Computed values

| Formula | Symmetry | Theory | Result |
|---|---|---|---|
| Li3Ac2InPb4 | #115 | r2SCAN meta-GGA | mean Bader basin volume (Li) 3.8 Å³; mean Bader basin volume (Ac) 30.3 Å³; mean Bader basin volume (In) 30.0 Å³; mean Bader basin volume (Pb) 41.7 Å³ |
| SrBiVO5 | P-1 | r2SCAN meta-GGA | formation energy -2.53 eV/atom |
| G-phase Ti6Co7Al16 | - | r2SCAN meta-GGA | net magnetic moment 0.13 μB/atom |
| Y2MgRu | #123 | r2SCAN meta-GGA | resistivity times mean free path along worst axis 22.4 ×10⁻¹⁶ Ω m² |